the gas-phase dissociation MeCpH⁺ → MeCp + H⁺, parent molecule: 1-methylcyclopentadiene; ωB97M-V//ωB97X-D3(BJ) (remark: not checked against measurements); E_diss at 0 K: 8.99 eV
gas-phase dissociation Ru(EtCp)Me(CO)2⁺ → RuMe(CO)2 + EtCp⁺; ωB97M-V//ωB97X-D3(BJ) (remark: not checked against measurements; a ground state's spin is unsure); E_diss at 0 K: 4.58 eV
gas-phase dissociation InMe2(NHtBu)⁻ → InMe2⁻ + NHtBu; ωB97M-V//ωB97X-D3(BJ) (remark: not checked against measurements); E_diss at 0 K: 2.08 eV
the gas-phase dissociation GaH2(NH3)⁺ → GaH2 + NH3⁺; ωB97M-V//ωB97X-D3(BJ) (remark: not checked against measurements); E_diss at 0 K: 5.23 eV
loss of Cl⁻ from gaseous RhClBr⁻ to give RhBr; ωB97M-V//ωB97X-D3(BJ) (remark: not checked against measurements); E_diss at 0 K: 2.86 eV
loss of H⁻ from gaseous GeHBr₂⁻ to give GeBr₂; ωB97M-V//ωB97X-D3(BJ) (remark: not checked against measurements); E_diss at 0 K: 3.70 eV
InCl(OH)₂⁺ → In(OH)₂⁺ + Cl (gas phase); ωB97M-V//ωB97X-D3(BJ) (remark: not checked against measurements); E_diss at 0 K: 1.04 eV
InClBr₂⁺ → InBr₂⁺ + Cl (gas phase); ωB97M-V//ωB97X-D3(BJ) (remark: not checked against measurements); E_diss at 0 K: 1.14 eV
the gas-phase dissociation SiH2=NH⁻ → SiH2 + NH⁻, parent molecule: silanimine; ωB97M-V//ωB97X-D3(BJ) (remark: not checked against measurements); E_diss at 0 K: 4.63 eV
the gas-phase dissociation BHI⁺ → BI + H⁺; ωB97M-V//ωB97X-D3(BJ) (remark: not checked against measurements); E_diss at 0 K: 9.09 eV
the gas-phase dissociation IrF(CO)2⁻ → Ir(CO)2⁻ + F; ωB97M-V//ωB97X-D3(BJ) (remark: not checked against measurements); E_diss at 0 K: 4.69 eV
the gas-phase dissociation PtI⁺ → Pt + I⁺; ωB97M-V//ωB97X-D3(BJ) (remark: not checked against measurements; includes a large, rough spin-orbit shift; a ground state's spin is unsure; the ion may have a lower form); E_diss at 0 K: 4.03 eV
gas-phase dissociation Ga(CH2tBu)Cl2⁺ → GaCl2⁺ + CH2tBu; ωB97M-V//ωB97X-D3(BJ) (remark: not checked against measurements); E_diss at 0 K: 1.81 eV
gas-phase reaction Mo(NH₂)⁻ → Mo + NH₂⁻; ωB97M-V//ωB97X-D3(BJ) (remark: not checked against measurements); E_diss at 0 K: 2.69 eV
gas-phase dissociation AlH(NEtMe)⁻ → Al(NEtMe) + H⁻; ωB97M-V//ωB97X-D3(BJ) (remark: not checked against measurements); E_diss at 0 K: 2.01 eV
the gas-phase dissociation GaMe(OH)⁺ → Ga(OH)⁺ + CH3; ωB97M-V//ωB97X-D3(BJ) (remark: not checked against measurements); E_diss at 0 K: 3.79 eV
the gas-phase dissociation Si(O)HBr⁻ → Si(O)H⁻ + Br; ωB97M-V//ωB97X-D3(BJ) (remark: not checked against measurements); E_diss at 0 K: 3.00 eV
the gas-phase dissociation SiI(OMe)⁻ → SiI⁻ + OCH3; ωB97M-V//ωB97X-D3(BJ) (remark: not checked against measurements); E_diss at 0 K: 4.02 eV
gas-phase dissociation In(NMe2)2⁻ → In(NMe2)⁻ + NMe2; ωB97M-V//ωB97X-D3(BJ) (remark: not checked against measurements); E_diss at 0 K: 2.52 eV
SO₂⁺ + OH dissociation channel of isolated SO₂(OH)⁺; ωB97M-V//ωB97X-D3(BJ) (remark: not checked against measurements); E_diss at 0 K: 3.95 eV
bond cleavage in isolated Ir(SiH₃)(CO)⁻ giving Ir(CO) + SiH₃⁻; ωB97M-V//ωB97X-D3(BJ) (remark: not checked against measurements; includes a large, rough spin-orbit shift); E_diss at 0 K: 3.46 eV
InCl₃(NH₃)⁺ → NH₃⁺ + InCl₃ (gas phase); ωB97M-V//ωB97X-D3(BJ) (remark: not checked against measurements); E_diss at 0 K: 1.19 eV
gas-phase dissociation ZrCl(OEt)⁺ → ZrCl + OEt⁺ (rearranged); ωB97M-V//ωB97X-D3(BJ) (remark: not checked against measurements; a ground state's spin is unsure); E_diss at 0 K: 5.12 eV
loss of Br⁻ from gaseous GeCl₂Br₂⁻ to give GeCl₂Br; ωB97M-V//ωB97X-D3(BJ) (remark: not checked against measurements); E_diss at 0 K: 2.01 eV